DFT results

Formula  Case  Functional  Remark  Result
a-Al2O3 slab with 7.2 surface OH per nm²  reaction O-H* + MoCl5 → O-MoCl4* + HCl at a full inhibitor layer of acetic acid (bound by AcOH + OH* → C2H3O2* + H2O; 5.4 per nm²), 1.11 nm² cell  r²SCAN+rVV10  a surface atom is drawn up, over an unknown barrier; an unconfirmed saddle; one patch of a glass that a learned potential made; other bonds change too; the reference layer relaxed to a lower form; the slab has a lower form  reacting H-Cl distance at the transition state 1.47 Å; reacting Mo-O distance at the transition state 1.86 Å; reacting O-H distance at the transition state 1.31 Å; reacting Mo-Cl distance at the transition state 2.81 Å
a-HfO2 slab with 6.7 surface OH per nm²  reaction [C4H9O3P]H* + HfCl4 → [C4H9O3P]HfCl3* + HCl at a full inhibitor layer of butylphosphonic acid (bound by BuPO3H2 + OH* → PC4H10O3* + H2O; 3.3 per nm²), less one molecule per cell,, 1.19 nm² cell  r²SCAN+rVV10  one patch of a glass that a learned potential made; the reference layer relaxed to a lower form  reacting H-Cl distance at the transition state 1.41 Å; reacting Hf-O distance at the transition state 2.19 Å; reacting O-H distance at the transition state 1.43 Å; reacting Hf-Cl distance at the transition state 2.85 Å
a-SiO2 slab with 4.1 surface OH per nm²  reaction O-H* + MoCl5 → O-MoCl4* + HCl at a full inhibitor layer of CF3COOH (bound by CF3COOH + OH* → C2O2F3* + H2O; 3.4 per nm²), 1.45 nm² cell  r²SCAN+rVV10  one patch of a glass that a learned potential made; the slab has a lower form  reacting H-Cl distance at the transition state 1.42 Å; reacting Mo-O distance at the transition state 2.11 Å; reacting O-H distance at the transition state 1.38 Å; reacting Mo-Cl distance at the transition state 2.63 Å